First-principles data

According to PBEsol, AlPtCaSr (space group R3m) (remark: without LO-TO splitting) has a maximum zone-center phonon frequency (no LO-TO splitting) of 319 cm^-1. According to HSE06, a neutral missing C atom (Va_C) (site 1 of 2) in GaV₈C₄ (space group P1̄) (26-site supercell) has a density of states N(E) averaged over approximately E_F ± 0.4 eV of 0.452 states/eV per atom. According to rev-vdW-DF2, an atomically thin sheet of 1T-TaS₂ (5-layer) has an energy of cleavage of 0.44 J/m². According to r²SCAN, the (11-20) surface of SnSi8C (space group R3m) (3.8 Å film) has a conduction band minimum below the vacuum level of 4.43 eV. At the HSE06 level, Cl replacing Te (ClTe) in SnGa₄Sb₂Te (space group I4̄2m) (on 1 of 4 sublattice sites) (remark: doubtful) shows a substitutional energy of 0.94 eV. According to PBEsol, a (001) film of ScHfNi (about 8 Å thick (on the ordered crystal's own axes)) (remark: doubtful: the average over energy may be far from the value at the Fermi level itself, and can even change the other way) has a density of states N(E) averaged over approximately E_F ± 0.2 eV of 1.158 states/eV per atom. At the HSE06 level, a neutral Cd vacancy (next to 2 S and 2 Se) in Cd4SSe3 (space group Pmm2) (32-atom cell) shows a calculated largest eigenvalue gap in the neighborhood of the Fermi level of 1.677 eV and a calculated ε(lowest unoccupied) − ε(highest occupied) of 0.000 eV. At the r²SCAN level, CrCdTlCl₆ (space group P312) shows a mean atomic volume of 28.7 Å³/atom. According to MS-PBEl, In2AsSb (space group C2/m) (remark: doubtful: it includes the strain energy of another functional's geometry) has a ΔH_f of -0.01 eV/atom. According to vdW-DF3-opt2, ordered ZnGeTe₀.₂₅Se₀.₇₅ (space group P3m1) has a ΔH_f of -0.04 eV/atom. According to HISS, the Al₅Ni₄Ru (100) surface (space group C2/m) (11.8 Å slab) has a calculated band gap of 0.00 eV. At the r²SCAN level, TaMoGe2Si2 (space group Amm2) shows a mean atomic volume of 14.8 Å³/atom. At the r²SCAN level, Au₃Pd₂₃CuY₉ (space group Cm) shows a density of states N(E) averaged over approximately E_F ± 0.4 eV of 0.410 states/eV per atom. At the LDA level, BiSbIn₂O₆ (space group R3) shows a hole conductivity effective mass (directional harmonic mean) of 2.479 m0. According to PBEsol, W₅V₃ (space group P4/mmm) (remark: without LO-TO splitting) has a maximum zone-center phonon frequency (no LO-TO splitting) of 324 cm^-1. At the r2SCAN+SOC level, Ca8Sb5Te (space group I-4) shows a density of states N(E) averaged over approximately E_F ± 0.4 eV of 0.427 states/eV per atom. At the HSE06 level, ordered Mo₀.₅W₂.₅Si (space group P4̄m2) shows a density of states N(E) averaged over approximately E_F ± 0.4 eV of 0.345 states/eV per atom, a Hill-averaged shear modulus G_H of 157.2 GPa, a Young's modulus (Voigt–Reuss–Hill average) of 401.7 GPa, a highest zone-center phonon frequency of the computed cell of 341.8 cm^-1, a ΔE_mix vs. Pm3̄n Mo₃Si and Pm3̄n W₃Si of -2.565 meV per atom and a Poisson's ratio ν_H in the Hill approximation of 0.278. According to r2SCAN+rVV10, Cd substituting for Tl in KTlI2 (space group R-3m) (1 in 7) has a calculated largest eigenvalue gap in the neighborhood of the Fermi level of 1.674 eV and a calculated ε(lowest unoccupied) − ε(highest occupied) of 0.574 eV. According to r²SCAN, Cr replacing Mo (CrMo) (next to 6 S) in Mo₃NbS₇Se (space group Pm) (on 1 of 6 sublattice sites) has a density of states N(E) averaged over approximately E_F ± 0.4 eV of 0.212 states/eV per atom, a spin polarization around the Fermi energy of -28.68 %, a M_tot per cell of 1.246 Bohr magnetons and a highest spin magnetic moment among all atomic sites of 1.875 Bohr magnetons. At the HSE06 level, Sb replacing Pt (SbPt) in Pt₂CaO₄ (space group P4₂/mmc) (on 1 of 8 sublattice sites) shows a substitutional energy of -3.02 eV. At the PBEsol level, Ga₅Co₂La (space group Immm) shows a lowest zone-center optical phonon frequency (negative if imaginary) of 67.62 cm^-1. At the PBEsol level, a (11-20) film of Ta2Nb2C3 (about 8 Å thick (on the ordered crystal's own axes), with V for the outermost Ta) shows a density of states N(E) averaged over approximately E_F ± 0.2 eV of 0.621 states/eV per atom, a spin polarization around the Fermi energy of 2.78 % and a highest spin magnetic moment among all atomic sites of 0.329 Bohr magnetons. According to r²SCAN, a neutral missing Co atom (VCo) in AlCo₂Ta₂Sb (space group I4̄2d) (24-site supercell) has an average outward displacement of the defect's nearest neighbors of -0.050 angstrom and a largest displacement magnitude among host-lattice atoms of 0.165 angstrom. According to HSE06, the GaIr₂Ti₈ (110) surface (space group C2/m) (8.2 Å slab) (remark: doubtful: it includes the strain energy of another functional's geometry) has a specific surface energy of 2.11 J/m².